RPBE//rev-vdW-DF2 predicts that the reaction Mo((CH3)3CN)2(N(CH3)2)(NH2)* → Mo((CH3)3CN)2(NH2)* + N(CH3)2* on Mo/N-terminated β-Mo2N(001) (remark: the program warned about an electronic state) has an activation energy (Ea) relative to the adsorbed reactant state of 1.07 eV.
optB88-vdW//rev-vdW-DF2 predicts that the loss of one H atom from adsorbed IrH(PF3)3 to the Ir(111) surface, leaving Ir(PF3)3* and H* (remark: the same calculation in rev-vdW-DF2 missed its lab check) has an activation energy (Ea) relative to the adsorbed reactant state of 0.04 eV.